First-principles data

In substituting for Sn in a sheet of SnTiSe4 (25% In) was studied in GGA-PBEsol, where its near-Fermi-level density of states (DOS, window half-width ≈ 0.4 eV) equals 0.334 states/eV per atom.
Within GGA-PBEsol, the (010) ordered Zr<sub>0.5</sub>Ti<sub>0.5</sub>Si surface (space group Pmn2<sub>1</sub>, orthorhombic) (6.8 Å slab) is found to have a near-Fermi-level density of states (DOS, window half-width ≈ 0.2 eV) of 0.543 states/eV per atom.
Within AM05, the (110) Mn<sub>3</sub>Zn<sub>2</sub>Al surface (space group P4/mmm, tetragonal) (7.8 Å slab) is found to have a near-Fermi-level density of states (DOS, window half-width ≈ 0.2 eV) of 0.926 states/eV per atom, a spin polarisation of the electronic states near the Fermi level of -36.64 % and a largest local magnetic moment (spin contribution) of 3.703 μ_B.
A neutral vacancy on the Ca sublattice in Li<sub>2</sub>CaSiO<sub>4</sub> (space group I-42m, tetragonal) (supercell of 32 atoms) was studied in rSCAN, where its net spin magnetization integrated over the cell equals 2 μ_B and its largest local magnetic moment (spin contribution) equals 0.276 μ_B.
Within GGA-PBEsol, the (100) RbGeCl<sub>3</sub> surface (space group P2<sub>1</sub>/m, monoclinic) (5.5 Å slab) is found to have an E<sub>surf</sub> of 0.1 J m-2.
A substitutional Au impurity at the Cu site in CuSnO<sub>2</sub> (space group P4mm, tetragonal) (site fraction 1/8) was studied in optB88-vdW (remark: doubtful), where its near-Fermi-level density of states (DOS, window half-width ≈ 0.4 eV) equals 0.326 states/eV per atom.
Within GGA-PBEsol, ordered Hf<sub>0.5</sub>Zr<sub>0.5</sub>Se<sub>2</sub> (space group R-3m, rhombohedral) is found to have a formation energy from the elements of -1.1 eV atom⁻¹.
the (001) ZrTa<sub>2</sub>C<sub>3</sub> surface (space group Immm, orthorhombic) (14.5 Å slab) was studied in GGA-PBE, where its near-Fermi-level density of states (DOS, window half-width ≈ 0.2 eV) equals 0.308 states/eV per atom.